Computed values

At the DFT-HSE06 level, the As_N-v_Ga associate in gallium nitride (charge -2, spin 1/2, about Cs symmetry, nucleus: Ga with 3 N at 1.95 to 1.97 Å and 1 As at 2.36 Å, 2.36 Å from the atom with the most spin, mean of 2 alike) shows a quadrupole coupling eQVzz/h of ⁶⁹Ga of 12.8 MHz, a field-gradient asymmetry η of 0.57, a net spin on the atom (in its Voronoi cell) of 0.051 electrons, a net s spin on the atom (in its PAW sphere) of 0.005 electrons, a net p spin on the atom (in its PAW sphere) of 0.015 electrons and a net d spin on the atom (in its PAW sphere) of 0.005 electrons.